First-principles data

formula  symmetry  system  functional  remark  result
Al2 As1 B2 N3  Cmm2  -  r2SCAN+D4  -  DOS within ~0.2 eV of EF 0.066 states/eV per atom
B1 N1 Ti2  Cmcm  applied [100]–[010] shear of +0.75%  HSE06  -  DOS within ~0.2 eV of EF 0.225 states/eV per atom; elastic strain energy 0.271 meV atom⁻¹; shearing stress 1.129 GPa
NbRu3Si4  R3  -  BEEF-vdW  -  DOS within ~0.2 eV of EF 0.557 states/eV per atom
CaLi2As2  P-3m1  on the lattice of CaCu2As2  HSE12  -  DOS within ~0.2 eV of EF 0.522 states/eV per atom
Ag1 Au1 In2  I4mm  -  BEEF-vdW  -  DOS within ~0.2 eV of EF 0.320 states/eV per atom; average Fermi velocity 9.771 10⁵ m/s
Ag1 Al4 Cu1  R-3m  at the lattice parameters of RuCuAl4  r2SCAN  -  DOS within ~0.2 eV of EF 0.264 states/eV per atom; unscreened plasma energy averaged over polarisation directions 7.768 eV; intraband plasma energy for polarisation parallel to the basal plane 7.935 eV; unscreened plasma frequency along c 7.422 eV; orientation-averaged ρλ product 9.845 10⁻¹⁶ Ω m²; ab-plane ρ × λ 9.407 10⁻¹⁶ Ω m²
AlBAsSb  Pmm2  +4.5% uniaxial strain along [001]  PBEsol  -  DOS within ~0.2 eV of EF 0.222 states/eV per atom; average Fermi velocity 4.250 10⁵ m/s; unscreened plasma energy averaged over polarisation directions 2.591 eV; orientation-averaged ρλ product 38.05 10⁻¹⁶ Ω m²; elastic strain energy 14.45 meV atom⁻¹; longitudinal stress in uniaxial tension (+) or compression (−) 3.989 GPa
NbIrCu4  F-43m  -  r2SCAN+SOC  doubtful: the average over energy may be far from the value at the Fermi level itself, and can even change the other way  DOS within ~0.2 eV of EF 0.202 states/eV per atom
F6 Ni1 Tl1  R-3  -  PBEsol+U  -  DOS within ~0.2 eV of EF 0.378 states/eV per atom; spin polarisation in the vicinity of the Fermi level 100 %; largest local spin magnetic moment μ_spin 1.214 Bohr magnetons
F6 Fr1 Rh1  R-3  -  rev-vdW-DF2  -  DOS within ~0.2 eV of EF 0.926 states/eV per atom; spin polarisation in the vicinity of the Fermi level -99.99 %; largest local spin magnetic moment μ_spin 1.168 Bohr magnetons
Mo3 Ni1  Pm-3n  -  HSE06  -  DOS within ~0.2 eV of EF 0.759 states/eV per atom; Voigt–Reuss–Hill shear modulus 114.3 GPa; Hill-averaged Young's modulus 301.4 GPa; single-crystal elastic constant C11 524.4 GPa; single-crystal elastic constant C12 151.6 GPa; single-crystal elastic constant C44 81.54 GPa
Ga1 La2 Si2  P4/mbm  -  optPBE-vdW  doubtful: the k-mesh, or the interpolation on it, may be too coarse  DOS within ~0.2 eV of EF 0.517 states/eV per atom
C1 Ge6 Sn1  P3m1  -  LDA  -  DOS within ~0.2 eV of EF 0.222 states/eV per atom
YRhNiB2C  I-4m2  -  HSE06  -  DOS within ~0.2 eV of EF 0.159 states/eV per atom
TiNb2Mo3  Cmm2  -  TPSS  -  DOS within ~0.2 eV of EF 1.015 states/eV per atom
As1 Bi3 Ge2 Hg2  C2  -  HSE06  -  DOS within ~0.2 eV of EF 0.057 states/eV per atom
Ru1 Ta5  Cmmm  +3% [100] uniaxial strain  r2SCAN  -  DOS within ~0.2 eV of EF 0.730 states/eV per atom; elastic strain energy 9.660 meV atom⁻¹; longitudinal stress in uniaxial tension (+) or compression (−) 6.467 GPa
Al3 Pt2  P-3m1  -  r2SCAN+rVV10  -  DOS within ~0.2 eV of EF 0.164 states/eV per atom
Ba1 Pt1 Sn2 Tl1  Imm2  -  HSE06  -  DOS within ~0.2 eV of EF 0.353 states/eV per atom
Zr2RuGe  P21/m  -  PBEsol  -  DOS within ~0.2 eV of EF 0.582 states/eV per atom; Voigt–Reuss–Hill shear modulus 47.45 GPa; Hill-averaged Young's modulus 128.3 GPa; ν_VRH 0.351; longitudinal sound velocity vl (polycrystalline) 5.079 km s⁻¹; S-wave velocity of the polycrystalline material 2.430 km s⁻¹
Ti3Bi  Pm-3n  -  HSE06  -  DOS within ~0.2 eV of EF 1.079 states/eV per atom
TiIrRhPt  Pmmm  -3% uniaxial strain along [100]  r2SCAN  -  DOS within ~0.2 eV of EF 0.432 states/eV per atom; average Fermi velocity 5.816 10⁵ m/s; elastic strain energy 12.64 meV atom⁻¹; longitudinal stress in uniaxial tension (+) or compression (−) -9.397 GPa
α-Sr2VO4  I4/mmm  +2% biaxial strain in the (001) plane  PBEsol  -  DOS within ~0.2 eV of EF 0.400 states/eV per atom; spin polarisation in the vicinity of the Fermi level 84.10 %; largest local spin magnetic moment μ_spin 0.635 Bohr magnetons; elastic strain energy 8.915 meV atom⁻¹; half-trace of the in-plane stress tensor (compression negative) 4.949 GPa
HfTiCu  I4mm  -3% uniaxial strain along [100]  HSE06  -  DOS within ~0.2 eV of EF 0.342 states/eV per atom; average Fermi velocity 4.612 10⁵ m/s; elastic strain energy 7.685 meV atom⁻¹; longitudinal stress in uniaxial tension (+) or compression (−) -5.069 GPa
LaYIrPd  F-43m  -  OFR2  -  DOS within ~0.2 eV of EF 0.563 states/eV per atom; average Fermi velocity 5.722 10⁵ m/s
ZrC  P6/mmm  -  HSE06  -  DOS within ~0.2 eV of EF 0.337 states/eV per atom
Ag2 Al1 Cu1  P4mm  -  PBEsol  -  DOS within ~0.2 eV of EF 0.257 states/eV per atom; average Fermi velocity 9.564 10⁵ m/s; Voigt–Reuss–Hill shear modulus 36.75 GPa; Hill-averaged Young's modulus 100.4 GPa; single-crystal elastic constant C11 152.4 GPa; single-crystal elastic constant C12 109.8 GPa
1T-titanium(IV) selenide  -  -  vdW-DF3-opt2  -  DOS within ~0.2 eV of EF 0.314 states/eV per atom; average Fermi velocity 3.618 10⁵ m/s
Nb1 Pt1  P4/mmm  at the lattice parameters of NbRh  LDA  -  DOS within ~0.2 eV of EF 0.669 states/eV per atom; average Fermi velocity 6.128 10⁵ m/s
Bi1 Mg2 S1  R-3m  -  LDA  -  DOS within ~0.2 eV of EF 0.226 states/eV per atom; average Fermi velocity 8.857 10⁵ m/s
Ca3 Ga1 O1  Pm-3m  (001) biaxial strain, ε = +0.8%  PBEsol  -  DOS within ~0.2 eV of EF 0.726 states/eV per atom
Bi1 Se4 Tl3  I4/mmm  -  PBEsol+D3(BJ)  -  DOS within ~0.2 eV of EF 0.412 states/eV per atom